Ca3In6Bi2Sb (C2/m)
functional: LDA
formation energy from the elements: -0.47 eV per atom

S₄SnThTl₂ (P2/m)
functional: r2SCAN+SOC
formation energy from the elements: -1.11 eV per atom